[PBEsol] GaAl3N3As (No. 160): formation energy = -0.7 eV per atom
[HSE06] Ba2Zn2AsSbF2 (No. 99), -1% strain applied along the [100] axis: volume = 23 Å³ per atom